formula	space group	case	theory	result
Sn4Si3C	P3m1	+1.5% biaxial strain in the (0001) plane	rSCAN	near-Fermi-level density of states (DOS, window half-width ≈ 0.2 eV) 0.085 states/eV per atom
Sr₂RhZn	Amm2, no. 38	-	r2SCAN	near-Fermi-level density of states (DOS, window half-width ≈ 0.2 eV) 0.475 states/eV per atom; average vF 4.496 10⁵ m/s; direction-averaged ωp 3.470 eV; orientationally averaged ρλ figure of merit 22.66 10⁻¹⁶ Ω m²
Zr₃In₃Al₂	P6̄2m, no. 189	-	optB88-vdW	near-Fermi-level density of states (DOS, window half-width ≈ 0.2 eV) 0.607 states/eV per atom
V₃Cu	Cmmm, no. 65	pressurized to 20 GPa	WC	near-Fermi-level density of states (DOS, window half-width ≈ 0.2 eV) 0.824 states/eV per atom; average vF 3.547 10⁵ m/s